First-principles data

Co3Si in Fm-3m, #225 | DFT-r2SCAN | formation energy -0.24 eV per atom
CsAsS3 in Immm, #71 | r²SCAN+rVV10 | formation energy -0.63 eV per atom
Ru2WTa4Mg4Na in P4/mmm, #123 | DFT-PBEsol | formation energy -0.13 eV per atom
AcYS3 in Pnma, #62 | r²SCAN+rVV10 | formation energy -2.52 eV per atom
Ag7BiCu8Al16S32 in Cmm2 | DFT-r2SCAN | formation energy -0.86 eV per atom
VRbN2 in Cmce, #64 | r²SCAN+rVV10 | formation energy -0.96 eV per atom
InSc3Cu4Ba6O10S4 in Amm2, #38 | DFT-r2SCAN | formation energy -2.47 eV per atom
Y2TiAs4F30 in P-1, #2 | DFT-r2SCAN | formation energy -2.90 eV per atom
Pt2Ni4W3 in Immm, #71 | revTPSS | formation energy -0.17 eV per atom
Zn7Be24GeTe32 in P-42m | r²SCANh | formation energy -0.48 eV per atom
BiAu3O6 in R3m | DFT-r2SCAN | formation energy -0.38 eV per atom
BiTe2O5I in Amm2, #38 | r²SCANh | formation energy -0.99 eV per atom
bismuth selenide iodide in P-3m1, #164 | rev-vdW-DF2 | formation energy -0.43 eV per atom [expt.: BiSeI (Pnma): formation enthalpy -27.2 kcal/mol (vapour pressure measurement)]
TiZr11Ge2N4Te2 in Pmm2, #25 | DFT-r2SCAN | formation energy -1.24 eV per atom
Zr3Sc7K3Se15 in Cm, #8 | DFT-PBEsol | formation energy -1.59 eV per atom
Th3UC4 in Cmmm | DFT-r2SCAN | formation energy -0.36 eV per atom
Sc16Pt7Ge8 in P1 | DFT-r2SCAN | formation energy -1.08 eV per atom
Ru2Sc2Tm3 in C2/c, #15 | DFT-r2SCAN | formation energy -0.41 eV per atom
Sr4Ag2O5 in C2/m | DFT-HSE06 | formation energy -2.00 eV per atom
GaAl2Te3 in C2/m | r²SCAN+rVV10 | formation energy -0.44 eV per atom
InSc2Au2AgO6 in C2/m, #12 | DFT-r2SCAN | formation energy -2.04 eV per atom
Y3RbS4 in R-3m, #166 | r²SCAN+rVV10 | formation energy -2.24 eV per atom
Zr6Ge2Si in P-62m, #189 | DFT-r2SCAN | formation energy -0.79 eV per atom
Ni3Co in P6_3/mmc, #194 | DFT-r2SCAN | formation energy 0.02 eV per atom
BiAsS3 in P2_1/c, #14 | r²SCAN+rVV10 | formation energy -0.27 eV per atom
Ba2Sb2O5 in Pnma, #62 | DFT-r2SCAN | formation energy -2.27 eV per atom
ZnBe2Na3P3 in P-62m, #189 | DFT-r2SCAN | formation energy -0.55 eV per atom
Mg3Er4Si2 in P2/m, #10 | DFT-r2SCAN | formation energy -0.36 eV per atom
PdLiH in P4/mmm, #123 | r²SCAN+rVV10 | formation energy -0.39 eV per atom
AlMg2CuSe4 in I-42m, #121 | r²SCANh | formation energy -1.15 eV per atom
PtIn in P213, no spin | DFT-r2SCAN | formation energy -0.53 eV per atom
PdSi9 in R-3m, #166 | DFT-PBEsol | formation energy -0.07 eV per atom